Crystal  Space group  Functional  Result
Cu1 N2 Zr1  P3m1  PET-MAD-S 1.6 (machine-learned potential)  shear modulus (VRH average) 70.15 GPa; Young's modulus (Voigt–Reuss–Hill average) 188.8 GPa; elastic constant C$_{11}$ 345.3 GPa; elastic constant C$_{12}$ 139.2 GPa; elastic constant C$_{13}$ 124.7 GPa; elastic constant C$_{33}$ 370.6 GPa
Al3 Ni1 Pd1 Pt1 Zr3  P$\bar{6}$2c  MACE-MPA-0 (machine-learned potential)  ΔH$_f$ -0.83 eV/atom